Calculated properties

1. NpSi2 (space group C2/c), +2.4% uniaxial strain along [010]: PBEsol longest distance from Np to its first shell of neighbours 3.048 Å, mean transverse strain -0.391 %
2. NpSi (space group P2₁/m, monoclinic), (100) biaxial strain, ε = +3%: PBEsol (remark: doubtful: this method may have relaxed the cell to another structure than the given one) longest distance from Np to its first shell of neighbours 3.070 Å